Relaxed structures from a DFT study of CH3OH adsorbed on Ru(0001) precovered with 5.9 O per nm²

They can include metastable forms and reference structures, such as a clean host or a free molecule. Learned potentials proposed many of the starting structures, and made any amorphous part.

A slab (CH4O7Ru64), relaxed in rev-vdW-DF2 with the first 32 atoms held:
76
Lattice="10.8425 0 0 -5.4212 9.3898 0 0 0 25" pbc="T T F"
Ru 0 1.565 6
Ru 2.711 1.565 6
Ru 5.421 1.565 6
Ru 8.132 1.565 6
Ru -1.355 3.912 6
Ru 1.355 3.912 6
Ru 4.066 3.912 6
Ru 6.777 3.912 6
Ru -2.711 6.26 6
Ru 0 6.26 6
Ru 2.711 6.26 6
Ru 5.421 6.26 6
Ru -4.066 8.607 6
Ru -1.355 8.607 6
Ru 1.355 8.607 6
Ru 4.066 8.607 6
Ru 1.355 0.783 8.138
Ru 4.066 0.783 8.138
Ru 6.777 0.783 8.138
Ru 9.487 0.783 8.138
Ru 0 3.13 8.138
Ru 2.711 3.13 8.138
Ru 5.421 3.13 8.138
Ru 8.132 3.13 8.138
Ru -1.355 5.477 8.138
Ru 1.355 5.477 8.138
Ru 4.066 5.477 8.138
Ru 6.777 5.477 8.138
Ru -2.711 7.825 8.138
Ru 0 7.825 8.138
Ru 2.711 7.825 8.138
Ru 5.421 7.825 8.138
Ru -0.003 1.557 10.249
Ru -2.699 6.248 10.249
Ru 2.712 6.254 10.249
Ru 2.719 1.547 10.284
Ru 8.138 1.545 10.255
Ru 5.432 1.552 10.252
Ru -1.346 3.935 10.298
Ru 1.349 3.938 10.29
Ru 4.077 3.928 10.286
Ru 6.76 3.925 10.293
Ru 0.003 6.239 10.256
Ru 5.425 6.237 10.287
Ru -4.053 8.619 10.273
Ru -1.371 8.62 10.292
Ru 1.369 8.629 10.305
Ru 4.055 8.636 10.288
Ru 2.692 3.145 12.341
Ru 5.411 7.849 12.297
Ru 1.433 0.738 12.368
Ru 3.991 0.726 12.383
Ru 6.804 0.731 12.449
Ru 0.019 3.179 12.352
Ru 5.399 3.221 12.384
Ru 8.138 3.171 12.365
Ru -1.335 5.426 12.447
Ru 4.157 5.449 12.382
Ru 6.698 5.43 12.389
Ru 1.311 5.456 12.427
Ru -2.745 7.916 12.383
Ru 0.004 7.867 12.369
Ru 2.741 7.881 12.37
Ru 9.471 0.747 12.461
O 0.134 1.609 13.608
O 5.324 1.602 13.555
O -2.807 6.298 13.562
O 2.8 6.281 13.56
O 8.134 1.668 13.656
O -0.007 6.365 13.663
O 2.548 2.877 14.546
H 1.667 2.465 14.686
H 3.804 4.261 15.392
H 2.068 4.701 15.496
C 2.793 3.878 15.567
H 2.742 3.39 16.55

A slab (CH4O7Ru64), relaxed in rev-vdW-DF2 with the first 32 atoms held:
76
Lattice="10.8425 0 0 -5.4212 9.3898 0 0 0 25" pbc="T T F"
Ru 0 1.565 6
Ru 2.711 1.565 6
Ru 5.421 1.565 6
Ru 8.132 1.565 6
Ru -1.355 3.912 6
Ru 1.355 3.912 6
Ru 4.066 3.912 6
Ru 6.777 3.912 6
Ru -2.711 6.26 6
Ru 0 6.26 6
Ru 2.711 6.26 6
Ru 5.421 6.26 6
Ru -4.066 8.607 6
Ru -1.355 8.607 6
Ru 1.355 8.607 6
Ru 4.066 8.607 6
Ru 1.355 0.783 8.138
Ru 4.066 0.783 8.138
Ru 6.777 0.783 8.138
Ru 9.487 0.783 8.138
Ru 0 3.13 8.138
Ru 2.711 3.13 8.138
Ru 5.421 3.13 8.138
Ru 8.132 3.13 8.138
Ru -1.355 5.477 8.138
Ru 1.355 5.477 8.138
Ru 4.066 5.477 8.138
Ru 6.777 5.477 8.138
Ru -2.711 7.825 8.138
Ru 0 7.825 8.138
Ru 2.711 7.825 8.138
Ru 5.421 7.825 8.138
Ru -0.003 1.557 10.25
Ru -2.699 6.248 10.25
Ru 2.719 1.547 10.287
Ru 8.139 1.545 10.255
Ru 5.433 1.552 10.251
Ru -1.348 3.935 10.296
Ru 1.349 3.938 10.286
Ru 4.078 3.928 10.284
Ru 6.76 3.925 10.291
Ru 0.003 6.239 10.257
Ru 5.425 6.237 10.287
Ru 2.712 6.253 10.25
Ru -4.053 8.621 10.275
Ru -1.372 8.621 10.292
Ru 1.37 8.628 10.306
Ru 4.055 8.635 10.29
Ru 2.693 3.145 12.338
Ru 0.017 3.176 12.346
Ru 5.412 7.85 12.299
Ru 1.437 0.739 12.375
Ru 3.993 0.727 12.384
Ru 6.805 0.729 12.448
Ru 5.4 3.218 12.381
Ru 8.137 3.17 12.364
Ru -1.337 5.426 12.445
Ru 4.159 5.448 12.383
Ru 6.697 5.429 12.389
Ru 1.307 5.455 12.425
Ru -2.746 7.915 12.384
Ru 0.003 7.87 12.369
Ru 2.742 7.876 12.372
Ru 9.47 0.746 12.462
O 0.133 1.609 13.607
O 5.33 1.596 13.562
O -2.808 6.298 13.562
O 2.8 6.267 13.559
O 8.134 1.668 13.657
O -0.011 6.368 13.658
O 2.389 3.172 14.54
H 1.658 2.54 14.717
H 4.131 3.87 15.362
H 3.895 2.103 15.559
C 3.4 3.083 15.576
H 2.922 3.271 16.547

A slab (CH4O7Ru64), relaxed in rev-vdW-DF2 with the first 32 atoms held:
76
Lattice="10.8425 0 0 -5.4212 9.3898 0 0 0 25" pbc="T T F"
Ru 0 1.565 6
Ru 2.711 1.565 6
Ru 5.421 1.565 6
Ru 8.132 1.565 6
Ru -1.355 3.912 6
Ru 1.355 3.912 6
Ru 4.066 3.912 6
Ru 6.777 3.912 6
Ru -2.711 6.26 6
Ru 0 6.26 6
Ru 2.711 6.26 6
Ru 5.421 6.26 6
Ru -4.066 8.607 6
Ru -1.355 8.607 6
Ru 1.355 8.607 6
Ru 4.066 8.607 6
Ru 1.355 0.783 8.138
Ru 4.066 0.783 8.138
Ru 6.777 0.783 8.138
Ru 9.487 0.783 8.138
Ru 0 3.13 8.138
Ru 2.711 3.13 8.138
Ru 5.421 3.13 8.138
Ru 8.132 3.13 8.138
Ru -1.355 5.477 8.138
Ru 1.355 5.477 8.138
Ru 4.066 5.477 8.138
Ru 6.777 5.477 8.138
Ru -2.711 7.825 8.138
Ru 0 7.825 8.138
Ru 2.711 7.825 8.138
Ru 5.421 7.825 8.138
Ru 0.002 1.551 10.248
Ru -2.704 6.256 10.235
Ru 2.725 6.265 10.248
Ru 2.709 1.547 10.278
Ru 8.132 1.547 10.265
Ru 5.438 1.555 10.26
Ru -1.346 3.929 10.292
Ru 1.35 3.919 10.283
Ru 4.08 3.925 10.285
Ru 6.762 3.93 10.283
Ru -0.007 6.244 10.294
Ru 5.425 6.237 10.289
Ru -4.044 8.61 10.284
Ru -1.378 8.608 10.283
Ru 1.372 8.619 10.267
Ru 4.041 8.625 10.316
Ru 2.705 3.123 12.335
Ru 5.4 7.837 12.31
Ru 1.435 0.716 12.37
Ru 3.981 0.746 12.373
Ru 8.13 3.128 12.352
Ru 0.008 3.22 12.37
Ru 5.406 3.221 12.376
Ru -1.274 5.43 12.391
Ru 1.285 5.428 12.378
Ru 4.161 5.437 12.385
Ru 6.714 5.428 12.389
Ru 0.001 7.829 12.354
Ru 2.728 7.838 12.442
Ru -2.702 7.905 12.388
Ru 6.814 0.764 12.489
Ru 9.502 0.767 12.454
O -2.701 6.256 13.531
O 0.154 1.625 13.599
O 5.289 1.641 13.563
O 2.736 6.141 13.564
O 8.191 1.674 13.685
O 1.288 8.509 13.687
O 2.559 2.852 14.54
H 1.653 2.514 14.709
H 4.011 4.027 15.381
C 2.967 3.766 15.588
H 2.351 4.675 15.582
H 2.898 3.246 16.552

A slab (CH4O7Ru64), relaxed in rev-vdW-DF2 with the first 32 atoms held:
76
Lattice="10.8425 0 0 -5.4212 9.3898 0 0 0 25" pbc="T T F"
Ru 0 1.565 6
Ru 2.711 1.565 6
Ru 5.421 1.565 6
Ru 8.132 1.565 6
Ru -1.355 3.912 6
Ru 1.355 3.912 6
Ru 4.066 3.912 6
Ru 6.777 3.912 6
Ru -2.711 6.26 6
Ru 0 6.26 6
Ru 2.711 6.26 6
Ru 5.421 6.26 6
Ru -4.066 8.607 6
Ru -1.355 8.607 6
Ru 1.355 8.607 6
Ru 4.066 8.607 6
Ru 1.355 0.783 8.138
Ru 4.066 0.783 8.138
Ru 6.777 0.783 8.138
Ru 9.487 0.783 8.138
Ru 0 3.13 8.138
Ru 2.711 3.13 8.138
Ru 5.421 3.13 8.138
Ru 8.132 3.13 8.138
Ru -1.355 5.477 8.138
Ru 1.355 5.477 8.138
Ru 4.066 5.477 8.138
Ru 6.777 5.477 8.138
Ru -2.711 7.825 8.138
Ru 0 7.825 8.138
Ru 2.711 7.825 8.138
Ru 5.421 7.825 8.138
Ru 0 1.553 10.248
Ru 5.434 1.555 10.25
Ru 0.001 6.249 10.248
Ru 5.43 6.247 10.247
Ru 2.717 1.548 10.286
Ru 8.138 1.55 10.259
Ru -1.351 3.936 10.302
Ru 1.349 3.934 10.275
Ru 4.072 3.93 10.279
Ru 6.765 3.932 10.308
Ru -2.706 6.235 10.258
Ru 2.717 6.239 10.281
Ru -4.07 8.618 10.286
Ru -1.351 8.619 10.292
Ru 1.348 8.634 10.288
Ru 4.072 8.636 10.289
Ru 0.016 3.163 12.343
Ru 2.709 7.855 12.304
Ru 1.427 0.726 12.378
Ru 3.998 0.727 12.387
Ru 6.789 0.736 12.443
Ru 2.699 3.182 12.353
Ru 5.402 3.172 12.364
Ru 8.133 3.182 12.377
Ru 1.428 5.456 12.373
Ru 4.001 5.454 12.375
Ru -2.712 7.911 12.392
Ru 0.038 7.865 12.362
Ru 5.381 7.859 12.36
Ru 9.51 0.745 12.453
Ru -1.36 5.426 12.451
Ru 6.788 5.426 12.451
O 0.15 1.614 13.629
O 5.324 1.591 13.575
O 8.147 1.65 13.63
O 0.105 6.287 13.589
O 5.329 6.284 13.593
O -2.704 6.368 13.631
O 2.562 2.918 14.565
H 1.698 2.465 14.695
H 3.684 4.444 15.355
H 1.915 4.76 15.369
C 2.696 3.999 15.521
H 2.639 3.58 16.535
